Calculated properties

| crystal | symmetry | method | largest site-resolved magnetic moment [μ_B] | magnetization [T] | absolute DOS spin polarization at EF [%] | energy change from FM to the most stable non-FM ordering [meV per magnetic atom] |
|---|---|---|---|---|---|---|
| tetragonal FeGaAl | I4mm | DFT (r2SCAN) | 1.36 | 0.00 | 0.00 | -140 |